{"compound": "Ti(NH₃)Br* → TiBr* + NH₃* on N/Ti-terminated TiN(100)", "method": "harmonic transition-state theory on optB88-vdW//rev-vdW-DF2", "remark": "the same calculation in rev-vdW-DF2 missed its lab check on barriers; a lower minimum than the products' lies just after the saddle", "log10(k_rev/s⁻¹) at 300 °C, per site at unit coverages": 10.7}
{"compound": "decomposition of surface-bound SiH₄ to surface-bound SiH₃ and H on Mo(110) with 10.7 coadsorbed F atoms per nm²", "system": "surface cell area 1.12 nm²", "method": "harmonic transition-state theory on optB88-vdW//rev-vdW-DF2", "remark": "the same calculation in rev-vdW-DF2 missed its lab check on clean surfaces' barriers; the layer rearranges into a higher form than its reference, and a lower one may exist; an adsorbed state may be short-lived; the layer has a lower arrangement that the search missed", "log10(k_rev/s⁻¹) at 300 °C, per site at unit coverages": 4.6}
{"compound": "decomposition of surface-bound SiI₂N(CH₃)₂ to surface-bound N(CH₃)₂ and SiI₂ on silicon-terminated NbSi₂(101̄2)", "method": "harmonic transition-state theory on r²SCAN+rVV10//rev-vdW-DF2", "remark": "the same calculation in rev-vdW-DF2 missed its lab check on barriers; the surface itself rearranges", "log10(k_rev/s⁻¹) at 300 °C, per site at unit coverages": 4.7}
{"compound": "Co(CH₃N(CH₃)CH₂CHN(CH₃)CH₃)Cl₂* → CoCl₂* + CH₃N(CH₃)CH₂CHN(CH₃)CH₃* on the Si-terminated CoSi₂(111) surface", "method": "harmonic transition-state theory on RPBE//rev-vdW-DF2", "remark": "the barrier may be far too high, as the path may not begin at the reactant's lowest pose; no saddle was found on the path", "log10(k_rev/s⁻¹) at 300 °C, per site at unit coverages": 5.8}
{"compound": "breakdown of B2 already adsorbed on mixed aluminum/cobalt-terminated CoAl(110) into 2 adsorbed boron atoms", "method": "harmonic transition-state theory on optB88-vdW//rev-vdW-DF2", "remark": "the same calculation in rev-vdW-DF2 missed its lab check on barriers; the saddle has no imaginary mode on a rigid slab", "log10(k_rev/s⁻¹) at 300 °C, per site at unit coverages": 3.5}
{"compound": "surface decomposition of SiI₃* to SiI₂* + I* on the Si termination of tetragonal-phase MoSi₂(112)", "method": "harmonic transition-state theory on rev-vdW-DF2", "remark": "this method missed its lab check on barriers; a pose with a barely broken bond is lower", "log10(k_rev/s⁻¹) at 300 °C, per site at unit coverages": 6.7}
{"compound": "splitting of CHC(C)O* into CCO* and CH* on the (211) face of rhodium with preadsorbed oxygen at 16.9 × 10¹⁴ cm⁻²", "system": "surface cell area 1.07 nm²", "method": "harmonic transition-state theory on optB88-vdW//rev-vdW-DF2", "remark": "the same calculation in rev-vdW-DF2 missed its lab check on clean surfaces' barriers; the surface itself rearranges; an adsorbed state may be short-lived; the layer rearranges into a lower form than its reference; the layer has a lower arrangement that the search missed; the layer rearranges into a higher form than its reference, and a lower one may exist; may include a further rebuilding of the surface; the layer is metastable", "log10(k_rev/s⁻¹) at 300 °C, per site at unit coverages": 1.6}
{"compound": "reaction Ru(chd)(CO)3* → Ru(CO)3* + chd* on Ru(10-11)", "system": "chd: 1,3-cyclohexadiene", "method": "harmonic transition-state theory on rev-vdW-DF2", "remark": "this method missed its lab check on barriers; a ligand is bound by another atom than usual; the saddle has no imaginary mode on a rigid slab; the barrier may be too low, as DFT didn't follow the whole path; an earlier saddle may be higher", "log10(k_rev/s⁻¹) at 300 °C, per site at unit coverages": 6.7}
{"compound": "H loss from adsorbed Mo(NH₂)Cl to give Mo(NH)Cl* and H* on β-Mo₂N(001) with Mo/N termination", "method": "harmonic transition-state theory on r²SCAN+rVV10//rev-vdW-DF2", "remark": "the same calculation in rev-vdW-DF2 missed its lab check on barriers", "log10(k_rev/s⁻¹) at 300 °C, per site at unit coverages": 1.4}
{"compound": "the reaction CH3CHCH2* → CH3CHCH* + H* on Si-terminated C54-TiSi2(111)", "method": "harmonic transition-state theory on RPBE//rev-vdW-DF2", "log10(k_rev/s⁻¹) at 300 °C, per site at unit coverages": 6.6, "log10 of the reactive sticking coefficient at 300 °C": -12.5}
{"compound": "surface reaction BN(ads) → B(ads) + N(ads) on Si-terminated t-WSi₂(112), t = tetragonal", "method": "harmonic transition-state theory on r²SCAN+rVV10//rev-vdW-DF2", "remark": "the same calculation in rev-vdW-DF2 missed its lab check on barriers; an adsorbed atom has sunk below the surface; the surface itself rearranges", "log10(k_rev/s⁻¹) at 300 °C, per site at unit coverages": 0.3}
{"compound": "NiCl₂ + SiCl₃ → NiCl + SiCl₄ reaction with all species adsorbed on Ni/Si-terminated NiSi(111)", "method": "harmonic transition-state theory on RPBE//rev-vdW-DF2", "remark": "further bonds break past the saddle", "log10(k_rev/s⁻¹) at 300 °C, per site at unit coverages": 10.5}
{"compound": "decomposition of surface-bound CH₃NH₂ to surface-bound CH₃ and NH₂ on aluminum-terminated RuAl(100)", "method": "harmonic transition-state theory on optB88-vdW//rev-vdW-DF2", "remark": "the same calculation in rev-vdW-DF2 missed its lab check on barriers", "log10(k_rev/s⁻¹) at 300 °C, per site at unit coverages": -11.1, "log10 of the reactive sticking coefficient at 300 °C": -7.7}
{"compound": "Ta(C₂H₅)Br₄* + H* → TaBr₄* + C₂H₆* on Al-terminated Al₃Ta(110)", "method": "harmonic transition-state theory on RPBE//rev-vdW-DF2", "log10(k_rev/s⁻¹) at 300 °C, per site at unit coverages": -8.0}
{"compound": "Langmuir–Hinshelwood step acac(a) + N₂H₄(a) → Hacac(a) + NH₂NH(a) over Cu(111)", "system": "Hacac: acetylacetone (enol), acac: acetylacetonate", "method": "harmonic transition-state theory on optB88-vdW//rev-vdW-DF2", "remark": "the same calculation in rev-vdW-DF2 missed its lab check on barriers", "log10(k_rev/s⁻¹) at 300 °C, per site at unit coverages": 10.1}
{"compound": "decomposition of surface-bound Ti(C₆H₆)₂ to surface-bound Ti(C₆H₆) and C₆H₆ on aluminum-terminated Al₃Ti(110)", "method": "harmonic transition-state theory on RPBE//rev-vdW-DF2", "remark": "DFT didn't follow the whole path", "log10(k_rev/s⁻¹) at 300 °C, per site at unit coverages": -4.9, "log10 of the reactive sticking coefficient at 300 °C": -12.6}